First-principles data

Neutral antisite As on the Mn sublattice (AsMn) in H2MnAsO5 (C2/c) (36-atom cell, from the pure elements) was studied in r2SCAN+rVV10 (remark: not the ground state), where its ΔE_f equals 4.02 eV.
Within TM, ZnMg2S2Se (Cmc2_1) is found to have a theoretical VBM–CBM gap of 2.89 eV.
Ga substituting for Mn in CaMn2Bi2 (P-3m1) (1 in 12) was studied in r²SCAN, where its unit-cell parameter a equals 4.640 angstrom, its unit-cell edge length c equals 7.597 angstrom, its average of the 7 shortest interatomic distances from the doping site equals 3.074 angstrom and its relative variation of the volume per atom equals 0.488 %.
Within DFT-LDA, Cl incorporated on the Se sublattice (ClSe) (site 1 of 4) in Zn5CdS2Se4 (P3m1) (1 in 12) is found to have a theoretical max. energy gap near E_F of 0.824 eV and a theoretical electronic gap between occupied and empty levels of 0.000 eV.
A (11-20) slab of CsGeSbBr6 (P312) (10.8 Å film) was studied in HSE, where its theoretical lowest direct band-gap energy E_dir equals 3.190 eV.
A (0 0 1) slab of Mo2Nb2Zr (Cmcm) (9.3 Å film) was studied in HSE03 (remark: doubtful: it includes the strain energy of another functional's geometry), where its surface energy equals 2.30 J/m2.
Within HSE, ordered Mg0.5Zn0.5GaAlO4 (Imm2) (remark: doubtful: it includes the strain energy of another functional's geometry) is found to have a ΔE_mix vs. Imma MgGaAlO4 and Imma ZnGaAlO4 of -1.270 meV per atom.
Within r2SCAN+SOC, CdSiN2 (Pna2_1) is found to have a theoretical lowest direct band-gap energy E_dir of 2.537 eV.
A sheet of ZrPt2Se4Te2 (Cm) (1 layer) was studied in r2SCAN+D3(BJ), where its average nearest-neighbor distance ⟨d_NN⟩ equals 2.585 angstrom, its height difference Δz between the highest and lowest atoms equals 3.471 angstrom, its unit-cell parameter a equals 3.800 angstrom and its lattice parameter b equals 19.02 angstrom.
Within vdW-DF-C09, a (1 0 0) slab of CrV7 (I4/mmm) (10.4 Å film) is found to have a theoretical VBM–CBM gap of 0.00 eV.
AlRbS2 (C2/c) was studied in r²SCAN, where its formation energy equals -1.53 eV atom⁻¹.
Within PET-OMat-S (machine-learned potential), Tl3AlNi6Y2 (C2/m) is found to have an isotropic shear modulus μ (Hill approximation) of 43.05 GPa, a Hill-averaged Young's modulus of 113.7 GPa, a frequency of the highest optical mode at Γ in the computed cell of 360.1 cm⁻¹, a ΔE_mix vs. Cmmm YNi3Al2 and Cmmm YNi3Tl2 of 6.417 meV per atom, a VRH Poisson's ratio of 0.320 and a longitudinal wave velocity of the polycrystalline aggregate of 4.176 km s⁻¹.
Within GAM, Cr substituting for V in V2W (I4/mmm) (1 in 18) (remark: doubtful: it includes the strain energy of another functional's geometry) is found to have a substitution energy E_sub of 0.16 eV.
Cu2SiSe3 (Cc) was studied in GGA-PBEsol, where its formation energy equals -0.28 eV atom⁻¹.
Within MACE-MPA-0 (machine-learned potential), Cu3Au2 (Immm) is found to have a bulk modulus B_0 of 127 GPa.
Within r²SCAN, a neutral P interstitial (P_{i}) in ordered AlP0.75As0.25 (Amm2) (32-atom cell) is found to have a maximum host-atom displacement of 1.628 angstrom.
Within PBEsol+DMFT, a neutral Cu vacancy defect (VCu) in Cu6ScO8 (Fm-3m) (30-atom cell) is found to have a long-time d-shell moment in the paramagnet (maximum over sites) of 0.551 μ_B and a largest unscreened (instantaneous) d-shell local moment of 0.902 μ_B.
Si substituting for Ga in In3GaTeSe3 (R3m) (1 in 4) was studied in HSE06+D3(BJ) (remark: doubtful), where its total spin moment m_s of the cell equals 0.000 μ_B and its highest spin magnetic moment among all atomic sites equals 0.000 μ_B.
Within PET-OMat-S (machine-learned potential), WNbTa4 (P4/mmm) is found to have a formation energy of -0.03 eV atom⁻¹.
The (010) surface of TaW3 (Immm) (9.0 Å film) was studied in HSE, where its electronic density of states near the Fermi level (within about 0.2 eV) equals 0.546 states/eV per atom.
A neutral Ca interstitial (Ca_{i}) in SnCaN2 (I-42d) (32-atom cell, from the pure elements) was studied in r²SCAN, where its ΔE_f equals 2.31 eV.
Within GGA-PBEsol, In incorporated on the Al sublattice (InAl) (site 2 of 2) in AlGa2As3 (R3) (1 in 4) is found to have a theoretical max. energy gap near E_F of 0.465 eV and a theoretical electronic gap between occupied and empty levels of 0.465 eV.
A neutral Cu interstitial (Cu_{i}) in H2CuFe2As2O10 (P-1) (34-atom cell) was studied in vdW-DF-cx (remark: not the ground state; doubtful: the moment doesn't fit the electron count, so bands are partly filled on this k-mesh), where its theoretical max. energy gap near E_F equals 0.488 eV and its theoretical electronic gap between occupied and empty levels equals 0.000 eV.
Within r2SCAN+rVV10, ordered WSnTe1.5S2.5 (P1) (remark: doubtful: the cell and its end members may not have kept one structure) is found to have a ΔE_mix vs. Cm WSnTe4 and Cm WSnS4 of 7.376 meV per atom.
Sb incorporated on the Se sublattice (SbSe) (site 2 of 2) in ordered Mg0.5Cd0.5Se0.75Te0.25 (C2) (1 in 12) was studied in HSE (remark: doubtful), where its theoretical max. energy gap near E_F equals 1.220 eV, its total spin moment m_s of the cell equals 1 μ_B and its highest spin magnetic moment among all atomic sites equals 0.433 μ_B.
Re incorporated on the Al sublattice (ReAl) (site 2 of 3) in Al5W (P6_322) (10% Re) was studied in SCAN+rVV10, where its electronic density of states near the Fermi level (within about 0.4 eV) equals 0.339 states/eV per atom.
Within r²SCAN, W incorporated on the Pd sublattice (WPd) (site 2 of 2) in D024 Pd3Ti (1 in 36) (remark: doubtful: the average over energy may be far from the value at the Fermi level itself, and can even change the other way) is found to have an electronic density of states near the Fermi level (within about 0.4 eV) of 0.414 states/eV per atom.
A slab cut parallel to the (001) plane of CuNi (about 8 Å thick ({10-11} on the underlying hexagonal axes)) was studied in GGA-PBEsol, where its unit-cell parameter a equals 2.472 angstrom, its lattice parameter b equals 9.103 angstrom, its average nearest-neighbor distance ⟨d_NN⟩ equals 2.394 angstrom and its height difference Δz between the highest and lowest atoms equals 6.959 angstrom.
A (0 1 0) slab of ordered Ta0.5Nb0.5W3 (Imm2) (9.0 Å film) was studied in r²SCAN, where its electronic density of states near the Fermi level (within about 0.2 eV) equals 0.602 states/eV per atom.
A (1 0 0) slab of HPN2 (P2_12_12_1) (7.0 Å film) was studied in GGA-PBEsol, where its slab thickness d between the centres of the outermost atoms equals 6.357 angstrom and its minimum distance between any two atoms equals 1.033 angstrom.
A (1 0 0) slab of TaWAs3 (C2/m) (11.0 Å film) was studied in HSE, where its electronic density of states near the Fermi level (within about 0.2 eV) equals 0.404 states/eV per atom.
Within HISS, a (1 0 0) slab of SnHfGe2O8 (Imm2) (9.8 Å film) is found to have a theoretical VBM–CBM gap of 3.60 eV.